DFT results

HSE06-D3(BJ)//r²SCAN+rVV10 with a CCSD(T) cluster correction run on Si(100)-(2×1) surface with one NH2 and one H per dimer (all NH2 on the same side of the dimer row), etch step (*Si)2(*SiH)Si(NH2) + HF(g) + H2O(g) → (*Si)2(*SiH)SiF + H2O(g) + NH3(g) (HF replacing NH2, with H2O as the proton's relay), in-plane cell area of 1.18 nm² (remark: not checked against measurements) finished: co-adsorption energy of both molecules before reaction (negative if bound) = -1.21 eV, reaction energy (from the separated reactants to the separated products) = -0.78 eV, reaction energy (from the separated reactants to the adsorbed products, before desorption) = -1.49 eV, desorption energy of both gaseous products = 0.70 eV
HSE06-D3(BJ)//r²SCAN+rVV10 with a CCSD(T) cluster correction run on α-quartz SiO2(0001) with 9.7 geminal silanols per nm², etch step (*O)SiCl3 + HCl(g) + H2O(g) → *OH + H2O(g) + SiCl4(g) (HCl breaking the last Si-O back bond, with H2O as the proton's relay; once the site has reacted with 1 HCl), 1.44 nm² cell (remark: not checked against measurements; a lower adsorbed state, with the proton already passed, may exist) finished: co-adsorption energy of both molecules before reaction (negative if bound) = -0.77 eV